## aqueous [CuO(H2O)4]⁺, square pyramidal, triplet
B3LYP-D4/C-PCM with no outer waters results
bond length from Cu to oxo: 1.853 Å
shortest bond length from Cu to water: 2.031 Å
longest bond length from Cu to water: 2.269 Å